DFT results

Calculations on an O vacancy near the interface of amorphous HfO2 on monolayer WS2 (1.6 Å into the amorphous HfO2 from interface 2, at a site bonded to 3 Hf) with HSE06+D3(BJ) (remark: one site in one model; shallow levels aren't counted; the defect moves or rebonds away from this site; a lower structure may be missing) yield a charge state of lowest formation energy for E_F from E_v to E_c of monolayer WS2 of 2 e.